Calculated properties

1. WMo2 [Fmmm]: r2SCAN atomic volume 15.7 Å^3/atom